Computed values

Task: estimate the OFR2 result for Ir8La2Ca2As5P3 (space group Imm2) (remark: doubtful: it includes the strain energy of another functional's geometry).
Answer: energy of mixing from CaLaIr4P4 and CaLaIr4As4 in the P4/mmm structure -11.48 meV/atom

Task: estimate the PET-OMat-S (machine-learned potential) result for Ir8La2Ca2As7P (space group I4mm) (remark: doubtful: the cell and its end members may not have kept one structure).
Answer: energy of mixing from CaLaIr4P4 and CaLaIr4As4 in the P4/mmm structure -1.992 meV/atom